According to r2SCAN, Zr2TiGeO8 [Cmm2] has a unit-cell edge length a of 6.622 Å, a lattice parameter b of 6.630 Å and a unit-cell parameter c of 6.208 Å. At the PBEsol level, CsAsH(010) surface [C2/m] (t_film = 8.5 Å) shows an ionization energy of 2.61 eV. According to r2SCAN, a neutral vacant N site (site 4 of 4) in Zr3Hf4N7 [C2/m] (cell size N_atoms = 42) has an electronic DOS in a window of about ±0.4 eV centered on the Fermi energy of 0.331 states/eV per atom. At the r2SCAN level, GaAu5Sr(100) surface [I-4m2] (t_film = 7.1 Å) shows a surface energy per unit area of 0.80 J m⁻². At the r2SCAN level, Bi4AuAg3Sr4 [P-43m] shows a volume of 30.5 Å³ per atom. At the PBEsol level, Ir4Ti4Zr5 [I4/m] (remark: without LO-TO splitting) shows a top zone-centre optical mode of 302 cm-1. At the BLYP level, Mo3CrC4 [Imm2] shows an electronic DOS in a window of about ±0.2 eV centered on the Fermi energy of 0.265 states/eV per atom. At the PBEsol level, TaGdNaKO5(100) surface [P4/nmm] (t_film = 5.6 Å) shows a largest local spin magnetic moment μ_spin of 6.818 μ_B. According to rVV10, a free-standing 2D crystal of MgBrAt [C2/m] (1-layer-thick film) has a calculated electronic band gap of 2.75 eV. According to r2SCAN+rVV10, InSb5Se4Te5 [Cm] has a calculated electronic band gap of 0.38 eV. According to HSE12s, ZrYGe [P4/nmm] has an electronic DOS in a window of about ±0.2 eV centered on the Fermi energy of 0.540 states/eV per atom. According to PBEsol, Pd2Ta3 [I4/mmm] has an electronic DOS in a window of about ±0.4 eV centered on the Fermi energy of 0.727 states/eV per atom. According to r2SCAN+SOC, In2AuPd8(001) surface [C2/m] (t_film = 6.0 Å) has a work function Φ of 4.40 eV. At the r2SCAN level, Pt18Ge11As [Amm2] shows an electronic DOS in a window of about ±0.4 eV centered on the Fermi energy of 0.373 states/eV per atom. According to r2SCAN, a neutral vacant Al site (site 3 of 8) in ordered AlP0.125As0.625Sb0.25 [Cm] (cell size N_atoms = 32) (remark: doubtful: the moment doesn't fit the electron count, so bands are partly filled on this k-mesh) has a cell spin magnetic moment of 1.34 μ_B and a largest local spin magnetic moment μ_spin of 0.236 μ_B. According to PBEsol, a neutral interstitial N atom in Mo2WTa [Imm2] (cell size N_atoms = 36) has an electronic DOS in a window of about ±0.4 eV centered on the Fermi energy of 0.496 states/eV per atom.